formula; case; method; remark; areal density of contacts from the film's O to the electrode's Re [per nm²]; shortest length of contacts from the film's O to the electrode's Re [Å]; mean length of contacts from the film's O to the electrode's Re [Å]; areal density of contacts from the film's Zr to the electrode's Re [per nm²]; shortest length of contacts from the film's Zr to the electrode's Re [Å]; mean length of contacts from the film's Zr to the electrode's Re [Å]
shorted FeCAP made of (111)-oriented Pca21 ZrO₂ and Re(0001) electrodes; 6 cation planes thick, hcp Re strained to fit the film, abrupt single-domain model, polarization counted from cubic fluorite, at the interface that the polarization points toward; r²SCAN+rVV10; not checked against measurements; 15.3; 2.20; 2.28; 37.2; 2.81; 3.38